First-principles data

crystal; symmetry; system; method; remark; result
PtIr; R-3m; (10-11) surface plane, film 7.1 angstroms in thickness; MGGAC; -; near-Fermi-level density of states (DOS, window half-width ≈ 0.2 eV) 1.244 states/eV per atom
Sc2TeSe; P-6m2; (11-20) surface plane, film 9.7 angstroms in thickness; r2SCAN+SOC; -; near-Fermi-level density of states (DOS, window half-width ≈ 0.2 eV) 0.709 states/eV per atom
Mn3Fe2Co; Cmm2; -; GGA-PBEsol; -; "near-Fermi-level density of states (DOS, window half-width ≈ 0.2 eV) 1.591 states/eV per atom; spin polarisation in the vicinity of the Fermi level 24.69 %; maximum spin magnetic moment on a single atom 2.141 μB"
Sn4Co; P4/nbm; (1 0 0) surface plane, film 12.4 angstroms in thickness; DFT-LDA; doubtful; near-Fermi-level density of states (DOS, window half-width ≈ 0.2 eV) 0.545 states/eV per atom